## aluminium monoxycarbide (Pmc2<sub>1</sub>, #26)
HSE06 results
computed band gap: 3.56 eV

## In<sub>2</sub>NiTe<sub>4</sub> (I4/m, #87)
r²SCAN results
magnetic moment per atom: 0.00 Bohr magnetons per atom